## CSe2 in P42/mnm
optB86b-vdW results
Hill-averaged shear modulus G_H: 2.04 GPa
Hill Young's modulus E_H: 5.51 GPa
elastic stiffness c11: 6.72 GPa
elastic stiffness c12: 5.57 GPa
elastic stiffness c13: 5.66 GPa